[DFT (r2SCAN)] Ag2 Ca1 Ga1 Ge1 (I4mm): density of states within about 0.2 eV of the Fermi level = 0.408 states/eV per atom, shear modulus (Hill average) = 24.30 GPa, Young's modulus (Hill average) = 65.49 GPa, elastic constant C11 = 105.9 GPa, elastic constant C12 = 36.88 GPa, elastic constant C13 = 64.84 GPa
[AFQMC] KPN2 (Fd-3m): cohesive energy = 4.127 eV/atom
[DFT (r2SCAN)] beryllium selenide (BeSe) (P42/mnm), +2% [001] uniaxial strain, lateral dimensions fixed: lowest optical phonon at the zone centre (negative if imaginary) = 44.00 cm⁻¹
[PET-OMat-S (machine-learned potential)] Ga1 Mo1 Ta1 (I4mm): shear modulus (Hill average) = 88.94 GPa, Young's modulus (Hill average) = 229.3 GPa, elastic constant C11 = 268.6 GPa, elastic constant C12 = 142.9 GPa, elastic constant C13 = 122.9 GPa, elastic constant C33 = 316.2 GPa
[PET-OMAD-S (machine-learned potential)] Ag1 In4 La1 Mg1 (P4/mmm): lowest optical phonon at the zone centre (negative if imaginary) = 50.96 cm⁻¹
[hybrid DFT (HSE06)] F6 Pb1 Pt1 (R-3): mean electron mass = 0.86 electron masses
[DFT (PBEsol)] B2 PdAl (Pm-3m), +2.4% biaxial strain in the (001) plane: calculated band gap = 0.00 eV
[RPA@r2SCAN] As3 Ga1 N4 (P3m1): energy of formation = 0.78 eV per atom
[DFT (r2SCAN)] KPd2H (Fd-3m) (remark: doubtful): hole mass (harmonic mean over directions) = 0.645 m_e
[DFT (r2SCAN)] InAl5As3Sb3 (P3m1), -1.5% biaxial strain in the (11-20) plane: lowest optical phonon at the zone centre (negative if imaginary) = 34.06 cm⁻¹
[DFT (r2SCAN)] C1 Ga4 N2 O1 (I-42m): volume = 11.8 Å³ per atom
[hybrid DFT (HSE06)] ordered Ga0.5Al0.5N (R-3m), uniaxial strain ε = +0.75% along [0001]: calculated band gap = 3.33 eV
[DFT (PBEsol)] Na2 P2 Th1 (P-3m1), uniaxial strain ε = +3% along [0001]: lowest optical phonon at the zone centre (negative if imaginary) = 121.3 cm⁻¹, mean electronic relative permittivity = 9.762, long-wavelength refractive index (mean over directions) = 3.124
[DFT (PBEsol)] Au2ZnSiTe4 (I-4): energy of formation = -0.08 eV per atom
[PET-OMAD-S (machine-learned potential)] S1 Te2 Zn3 (P63mc): volume = 25.0 Å³ per atom
[DFT (LDA)] Mo1 N1 Zr1 (P31m): calculated band gap = 0.00 eV